DFT results

Calculations on Ta at the Σ11 (332)[1-10] symmetric tilt grain boundary in bcc Mo (one solute atom per 0.93 nm²) with DFT (PBEsol) (remark: only its sign in r2SCAN was checked against measurements) yield a Δ(2γ_int) per solute atom in the Rice-Wang model, solute at its most stable site on either fracture surface (negative = embrittling) of 0.11 eV. Calculations on Ti at the coincidence boundary between Mo (110) and hexagonal wurtzite AlN (000-1) terminated by N (one impurity atom per 0.84 nm², near-coincidence match of 6:5 surface cells, in-plane rotation 19.5°, misfit accommodated by straining AlN 1.4% and -0.6%) with DFT (PBEsol) (remark: the same calculation in r2SCAN missed its lab check; an idealized interface, with no sites tried inside the AlN) yield a Δ(2γ_int) per solute atom in the Rice-Wang model, solute on the Mo fracture surface (negative = embrittling) of 0.49 eV. With DFT (PBEsol), we obtain for Cu substituting for Sc at the Σ5 (310)[001] symmetric tilt grain boundary in L1_2-Al3Sc (area per solute atom of 1.06 nm²) (remark: not checked against measurements) a Rice-Wang ΔW_sep per solute, no solute migration to a better surface site after cleavage (< 0 embrittling) of -0.14 eV. Calculations on interfacial H at coincident Cu(111)/3C-SiC(-1-1-1) (C-terminated) (one impurity atom per 0.72 nm², near-coincidence match of 13:9 surface cells, in-plane rotation 13.9°, misfit accommodated by straining SiC -1.4% and -1.4%) with r2SCAN meta-GGA (remark: this method missed its lab check; an idealized interface, with no sites tried inside the SiC; includes a transfer of charge that parted faces wouldn't have) yield a Rice-Wang embrittlement energy per solute atom, signed negative for embrittlers and positive for cohesion enhancers, solute ending up on the SiC fracture surface of -2.02 eV and a solute-induced change in the work of separation per unit area, with the solute left on the SiC fracture surface of -0.45 J m⁻². Calculations on Cl substituting for Si at the coincidence interface of tetragonal MoSi2(110) with Si-terminated 3C-SiC(111) (one impurity atom per 0.71 nm², near-coincidence match of 4:9 surface cells, in-plane rotation 0.1°, misfit accommodated by straining SiC -2% and -2.3%) with RPBE (remark: the same calculation in r2SCAN missed its lab check; an idealized interface, with no sites tried inside the SiC) yield a Rice-Wang embrittlement energy per solute atom, signed negative for embrittlers and positive for cohesion enhancers, solute ending up on the MoSi2 fracture surface of -1.86 eV. Calculations on N at the Σ27(115)[1-10] STGB in fcc Cu (area per solute atom of 1.00 nm²) with RPBE (remark: only its sign in r2SCAN was checked against measurements) yield a Δ(2γ_int) per solute atom in the Rice-Wang model, solute at its most stable site on either fracture surface (negative = embrittling) of -0.89 eV. With RPBE, we obtain for an O interstitial located at the Sigma 9 (221)[1-10] symmetric tilt boundary in RuAl of CsCl type (area per solute atom of 0.80 nm²) (remark: not checked against measurements) a Δ(2γ_int) per solute atom in the Rice-Wang model, solute at its most stable site on either fracture surface (negative = embrittling) of -1.07 eV. With r2SCAN meta-GGA, we obtain for Cl on the Si site at the Si-terminated CoSi2(111)/Si-terminated 3C-SiC(111) coincidence interface (one impurity atom per 1.10 nm², near-coincidence match of 9:13 surface cells, in-plane rotation 13.9°, misfit accommodated by straining SiC 1.5% and 1.5%) (remark: this method missed its lab check; an idealized interface, with no sites tried inside the SiC) a Rice-Wang embrittlement energy per solute atom, signed negative for embrittlers and positive for cohesion enhancers, solute ending up on the CoSi2 fracture surface of -2.00 eV and a solute-induced change in the work of separation per unit area, with the solute left on the CoSi2 fracture surface of -0.29 J m⁻². Calculations on interstitial F at the coincidence interface of Al3Sc(111) with two sheets of graphene (one solute atom per 0.87 nm², matched at 3:16 surface cells, rotated by 30°, graphene strained by 1.8% and 1.8%) with rev-vdW-DF2 (remark: the same calculation in r2SCAN missed its lab check; an idealized interface, with no sites tried inside the graphene) yield a Rice-Wang embrittlement energy per solute atom, signed negative for embrittlers and positive for cohesion enhancers, solute ending up on the Al3Sc fracture surface of -0.14 eV. Calculations on Co segregated at the Σ5 (310)[001] symmetric tilt grain boundary in bcc Nb (area per solute atom of 0.86 nm²) with DFT (PBEsol) (remark: only its sign in r2SCAN was checked against measurements; the two sides sheared, so it depends on the coverage) yield a Rice-Wang ΔW_sep per solute, no solute migration to a better surface site after cleavage (< 0 embrittling) of 0.90 eV. Calculations on Ti at the coincidence boundary between Cu (111) and hexagonal wurtzite AlN (000-1) terminated by N (one impurity atom per 0.72 nm², near-coincidence match of 13:9 surface cells, in-plane rotation 13.9°, misfit accommodated by straining AlN -2.2% and -2.2%) with r2SCAN meta-GGA (remark: this method missed its lab check; an idealized interface, with no sites tried inside the AlN; the fracture surfaces are metastable; the conductor would break within itself first; includes a transfer of charge that parted faces wouldn't have) yield a Rice-Wang embrittlement energy per solute atom, signed negative for embrittlers and positive for cohesion enhancers, solute ending up on the AlN fracture surface of -3.87 eV and a solute-induced change in the work of separation per unit area, with the solute left on the AlN fracture surface of -0.86 J m⁻². With RPBE, we obtain for Bi at the Σ7 (321)[-111] symmetric tilt grain boundary in fcc Al (one solute atom per 1.19 nm²) (remark: only its sign in r2SCAN was checked against measurements) a Rice-Wang ΔW_sep per solute, no solute migration to a better surface site after cleavage (< 0 embrittling) of -0.67 eV. Calculations on Ta in hcp Ru at the symmetric tilt grain boundary with boundary plane (10-13) and rotation axis [1-210] (area per solute atom of 0.67 nm²) with DFT (PBEsol) (remark: only its sign in r2SCAN was checked against measurements) yield a Δ(2γ_int) per solute atom in the Rice-Wang model, solute at its most stable site on either fracture surface (negative = embrittling) of 0.18 eV. With DFT (PBEsol), we obtain for interstitial C at the metastable form of the Σ5 (310)[001] symmetric tilt grain boundary in θ-CuAl2 (area per solute atom of 0.91 nm²) (remark: not checked against measurements; a lower structure may exist) a Δ(2γ_int) per solute atom in the Rice-Wang model, solute at its most stable site on either fracture surface (negative = embrittling) of 0.04 eV. With r2SCAN meta-GGA, we obtain for Cu_Ni at the (011) twin boundary of MnP-type NiSi (area per solute atom of 0.66 nm²) (remark: not checked against measurements) a Δ(2γ_int) per solute atom in the Rice-Wang model, solute at its most stable site on either fracture surface (negative = embrittling) of -0.16 eV, a segregation-induced change in ideal work of fracture per unit area, solute at its most stable site on either fracture surface of -0.04 J m⁻² and a free surface segregation energy E_seg (bulk NiSi substitutional reference, solute in its lowest-energy site on either fracture surface, exothermic negative) of -0.46 eV. With RPBE, we obtain for Cl replacing Ni at the Σ11 (113)[1-10] STGB in fluorite-structure NiSi2 (area per solute atom of 0.72 nm²) (remark: not checked against measurements) a Rice-Wang ΔW_sep per solute, no solute migration to a better surface site after cleavage (< 0 embrittling) of -2.90 eV. With rev-vdW-DF2, we obtain for P substituting for Cu at the coincidence interface of Al-terminated θ-CuAl2(001) with two sheets of graphene (one solute in every 1.08 nm², 3:20 surface cells coincident, 15° twist, graphene lattice strained by 3.5% and -0.4%) (remark: the same calculation in r2SCAN missed its lab check; an idealized interface, with no sites tried inside the graphene) a Rice-Wang embrittlement energy per solute atom, signed negative for embrittlers and positive for cohesion enhancers, solute ending up on the CuAl2 fracture surface of -0.28 eV. With r2SCAN meta-GGA, we obtain for W substituting for Al at the Σ5 (310)[001] symmetric tilt grain boundary in CsCl-type IrAl (one solute atom per 0.85 nm²) (remark: not checked against measurements) a Δ(2γ_int) per solute atom in the Rice-Wang model, solute at its most stable site on either fracture surface (negative = embrittling) of 0.18 eV, a segregation-induced change in ideal work of fracture per unit area, solute at its most stable site on either fracture surface of 0.03 J m⁻² and a free surface segregation energy E_seg (bulk IrAl substitutional reference, solute in its lowest-energy site on either fracture surface, exothermic negative) of -2.26 eV. With r2SCAN meta-GGA, we obtain for H_i at the Σ5 (310)[001] STGB of CsCl-type RhAl (area per solute atom of 0.84 nm²) (remark: not checked against measurements) a Δ(2γ_int) per solute atom in the Rice-Wang model, solute at its most stable site on either fracture surface (negative = embrittling) of -0.67 eV, a segregation-induced change in ideal work of fracture per unit area, solute at its most stable site on either fracture surface of -0.13 J m⁻² and a fracture-surface segregation energy, lowest over the sites of both surfaces, relative to interstitial solute in bulk RhAl (negative = attractive) of -2.14 eV. Calculations on interstitial F at the coincidence interface of B20 CoSi(001) with Ta-terminated WC-type TaN(0001) (one impurity atom per 1.54 nm², near-coincidence match of 8:21 surface cells, in-plane rotation 0°, misfit accommodated by straining TaN -0.5% and -1.5%) with r2SCAN meta-GGA (remark: this method missed its lab check; an idealized interface, with no sites tried inside the TaN; may not be fully relaxed; the host has moments that may be an artifact; the interface was relaxed in a higher electronic state; the conductor would break within itself first) yield a Rice-Wang embrittlement energy per solute atom, signed negative for embrittlers and positive for cohesion enhancers, solute ending up on the CoSi fracture surface of -2.32 eV and a solute-induced change in the work of separation per unit area, with the solute left on the CoSi fracture surface of -0.24 J m⁻². With DFT (PBEsol), we obtain for interstitial H at the coincidence interface of tetragonal MoSi2(110) with Ru(0001) (A = 1.24 nm² per solute, coincidence lattice of 7:19 surface meshes, azimuthal rotation 4.2°, Ru strained by 1.6% and 1.3%) (remark: the same calculation in r2SCAN missed its lab check; an idealized interface, with no sites tried inside the Ru; the conductor would break within itself first) a Δ(2γ_int) per solute atom in the Rice-Wang model, solute on the Ru fracture surface (negative = embrittling) of -0.82 eV. With RPBE, we obtain for S substituting for Cu at the coincidence interface of Al-terminated θ-CuAl2(001) with Ti(0001) (A = 1.08 nm² per solute, coincidence lattice of 3:15 surface meshes, azimuthal rotation 15°, Ti strained by 0.1% and -3.6%) (remark: the same calculation in r2SCAN missed its lab check; an idealized interface, with no sites tried inside the Ti; the partner has distorted; the interface was relaxed in a higher electronic state; the conductor would break within itself first) a Δ(2γ_int) per solute atom in the Rice-Wang model, solute on the Ti fracture surface (negative = embrittling) of -1.51 eV. Calculations on interstitial O at the (211) twin boundary in C11b WSi2 (area per solute atom of 0.85 nm²) with RPBE (remark: not checked against measurements) yield a Rice-Wang ΔW_sep per solute, no solute migration to a better surface site after cleavage (< 0 embrittling) of -2.30 eV. With DFT (PBEsol), we obtain for P replacing Co at the Σ11 (113)[1-10] STGB in fluorite-structure CoSi2 (area per solute atom of 0.94 nm²) (remark: not checked against measurements; the fracture surfaces are metastable) a Rice-Wang ΔW_sep per solute, no solute migration to a better surface site after cleavage (< 0 embrittling) of -0.53 eV.